DFT results

1. amorphous In-Zn mixed oxide with a molar In-to-Zn ratio of 1:1, O atom (bonded to 1 In and 3 Zn; to 2 In and 2 Zn without the defect; 2.40 Å from the defect) at an O vacancy holding one H (charge +1; as H on metal; the missing O was bonded to 2 In and 2 Zn; nearest metals Zn at 1.9 Å, In at 2.1 Å, In at 2.2 Å, Zn at 2.3 Å and Zn at 3.0 Å): HSE06 on r²SCAN geometries (remark: such values missed their lab check; a learned potential made the glass) electric quadrupole coupling constant C_Q of the O-17 nucleus -2.78 MHz
2. amorphous Ga-Zn oxide (Ga:Zn = 1:2), O atom (bonded to 2 Ga and 1 Zn; 3.57 Å from the defect) at interstitial H (charge -1; as H on metal; nearest metals Zn at 1.6 Å, Ga at 2.9 Å, Zn at 3.0 Å, Zn at 3.2 Å and Ga at 3.4 Å): HSE06 on r²SCAN geometries (remark: such values missed their lab check; a learned potential made the glass; usually not the lowest form at this charge) electric quadrupole coupling constant C_Q of the O-17 nucleus 6.09 MHz
3. InGaZnO$_{4}$ quenched into the amorphous state at 3 K ps⁻¹, O atom (bonded to 2 Ga and 1 Zn; 3.43 Å from the defect) at an O vacancy (charge +2; the missing O was bonded to 1 Ga and 2 Zn; nearest metals Zn at 2.2 Å, Ga at 2.7 Å, Zn at 2.8 Å, Zn at 3.0 Å and Ga at 3.5 Å): HSE06 on r²SCAN geometries (remark: such values missed their lab check; a learned potential made the glass; includes a lasting rearrangement of the glass) electric quadrupole coupling constant C_Q of the O-17 nucleus 5.93 MHz
4. amorphous In-Ga mixed oxide with a molar In-to-Ga ratio of 2:1, O atom (bonded to 4 In; 2.82 Å from the defect) at an O vacancy holding one H (charge -1; as H on metal; the missing O was bonded to 2 In and 2 Ga; nearest metals In at 1.9 Å, Ga at 1.9 Å, Ga at 2.1 Å, In at 2.6 Å and Ga at 3.5 Å): LAK on r²SCAN geometries (remark: such values missed their lab check; a learned potential made the glass; metals trap two of the electrons, and in HSE06 such forms are almost never as stable as charge +1) electric quadrupole coupling constant C_Q of the O-17 nucleus -1.87 MHz